DFT results

HfTi2Te5Se (space group Cc)
functional: HSE06+D3(BJ)
calculated energy gap: 0.00 eV

Ga4Al3InAs4Sb4 (space group Cm)
functional: r2SCAN meta-GGA
crystal density: 4.810 g/cm3
nearest-neighbor distance averaged over all atoms: 2.551 Å
unit-cell edge length a: 14.70 Å
unit cell dimension b: 8.464 Å
c: 8.571 Å
interaxial angle β in the conventional cell: 125.2 degrees

MoCo5 (space group P-62m), (10-10) surface, 7.5 Å film
functional: r2SCAN meta-GGA
nearest-neighbor distance averaged over all atoms: 2.435 Å
extent of the slab's atomic coordinates along the surface normal: 6.240 Å
closest atom–atom distance: 2.364 Å

Ga6Ti5V (space group Immm), (001) face, film thickness 17.5 Å
functional: PET-OMat-S (machine-learned potential)
E_surf: 1.32 J/m²

Rb2K2BeAs2 (space group R-3m)
functional: HSE06 hybrid DFT
ΔH_f: -0.46 eV atom⁻¹

HfO4Si (space group I4_1/amd)
functional: HSE06 hybrid DFT
calculated widest gap in the density of states around E_F: 7.239 eV
calculated ε(lowest unoccupied) − ε(highest occupied): 7.239 eV
experiment: HfO4Si (amorphous): band gap 6.0 eV

LaPdIn4 (space group Cmcm), (110) surface, 8.8 Å film
functional: PET-OMat-S (machine-learned potential)
E_surf: 0.75 J/m²

Mo4VW8 (space group R-3m), (10-11) face, film thickness 7.6 Å
functional: r2SCAN meta-GGA
nearest-neighbor distance averaged over all atoms: 2.583 Å
extent of the slab's atomic coordinates along the surface normal: 6.823 Å
closest atom–atom distance: 2.480 Å